Calculated properties

cubic MnFeNiGa (110) in #216, 6.0 Å thick film; PBEsol (remark: doubtful); total magnetic moment per atom: 0.9 μ_B/atom
rhombohedral Ba₃V₂O₈ in #166, rhodium incorporated on the vanadium sublattice, 1 out of 4; vdW-DF (remark: doubtful); calculated largest eigenvalue gap in the neighborhood of the Fermi level: 1.425 eV; vs measured: undoped Ba3V2O8 (rhombohedral, R-3m): optical gap = 4.0 eV (fundamental absorption boundary, optical absorption)
rhombohedral MoCu₅ in #167, neutral copper-site vacancy (next to 10 Cu and 2 Mo), supercell size: 36 atoms; PBEsol; density of electronic states g(E) within roughly 0.4 eV on either side of the Fermi level: 0.791 states/eV per atom
tetragonal TiAg₄ (100) in #87, 12.8 Å thick film; HSE06 (remark: doubtful: the average over energy may be far from the value at the Fermi level itself, and can even change the other way); density of electronic states g(E) within roughly 0.2 eV on either side of the Fermi level: 0.455 states/eV per atom
body-centered tetragonal In, vanadium on a lattice site, 1 out of 32; SevenNet-l3i5 (machine-learned potential); substitution energy: 1.2 eV
La₃GeN, film, in (100) orientation,, slab thickness of about 10 Å, surface indexed in the ordered cell; LDA; density of electronic states g(E) within roughly 0.2 eV on either side of the Fermi level: 0.814 states/eV per atom
tetragonal Mo₂CoNi in #139, neutral antisite molybdenum on the cobalt sublattice, 32-atom supercell, elemental reference states; r2SCAN; defect formation enthalpy ΔH_f: 0.7 eV
tetragonal Ag₂TlAlS₄ in #82, mercury incorporated on the silver sublattice (site 1 of 2), 1 out of 8; MACE-MPA-0 (machine-learned potential); substitution energy: 0.2 eV
monoclinic BaPt₄Pd₈ in #12, neutral palladium-site vacancy (10-fold site), supercell size: 26 atoms; r2SCAN; density of electronic states g(E) within roughly 0.4 eV on either side of the Fermi level: 1.157 states/eV per atom
orthorhombic PbCd₄Te₅ in #44; vdW-DF3-opt2 (remark: doubtful: it includes the strain energy of another functional's geometry); ΔE_f: -0.3 eV atom⁻¹
NbTe2Se in Pm; r²SCAN+D3(BJ); mass per unit volume: 6.926 g/cm3; mean nearest-neighbour distance: 2.738 angstrom; cell length a: 5.924 angstrom; length of lattice vector b: 3.568 angstrom; c-axis lattice parameter: 9.834 angstrom; β (conventional cell): 99.90 °
trigonal Ni₂AgAl₃ in #156, neutral aluminum-site vacancy (site 2 of 3), supercell size: 24 atoms; r2SCAN (remark: doubtful: the result may have an error that comes from the set-up or the analysis); mean radial displacement of the defect's first coordination shell (positive outward): -0.123 angstrom
rutile SnO₂, cobalt incorporated on the tin sublattice, 1 out of 8; LDA+U (remark: doubtful: the moment doesn't fit the electron count, so bands are partly filled on this k-mesh); calculated largest eigenvalue gap in the neighborhood of the Fermi level: 0.502 eV; calculated E_gap (HOMO-LUMO): 0.000 eV; vs measured: SnO2 (P42/mnm): band gap = 3.5 eV (n-type electrode)
monoclinic Ta₂W₄GaB₇ in #5; r2SCAN; atomic volume: 11 Å3/atom
trigonal MgCd₂S₂Te in #156; mBJ; calculated largest eigenvalue gap in the neighborhood of the Fermi level: 1.280 eV; calculated E_gap (HOMO-LUMO): 1.280 eV
monoclinic Pt₃TeSe₅ in #8; vdW-DF-C09; density of electronic states g(E) within roughly 0.4 eV on either side of the Fermi level: 0.283 states/eV per atom
monoclinic K₂TeBr₄I₂ in #12; DD-PBE0; calculated largest eigenvalue gap in the neighborhood of the Fermi level: 3.085 eV; calculated E_gap (HOMO-LUMO): 3.085 eV
hexagonal ordered Hf₀.₅Zr₀.₅N in #187, neutral hafnium-site vacancy, supercell size: 48 atoms; AM05; density of electronic states g(E) within roughly 0.4 eV on either side of the Fermi level: 0.262 states/eV per atom
trigonal NaTl₂CrCl₆ (10-10) in #164, 6.0 Å thick film; r2SCAN; E_vac − E_CBM: 4.1 eV
cubic MgIrRhAl in #216; PBEsol (remark: doubtful); density of electronic states g(E) within roughly 0.4 eV on either side of the Fermi level: 0.362 states/eV per atom
monoclinic In₂GaTeSe₂ in #8, two-dimensional structure, 2-layer; SG4 (remark: doubtful); ionization energy: 5.0 eV
orthorhombic ordered Sr₀.₅Ca₁.₅Ge (110) in #26, 12.8 Å thick film; WC; calculated E_g: 0.4 eV
SnInO4 in I-4m2; r2SCAN; density of electronic states g(E) within roughly 0.4 eV on either side of the Fermi level: 1.012 states/eV per atom
ZrTi3Te8 in R-3m, sheet, 3 layers; rVV10; electron work function: 5.0 eV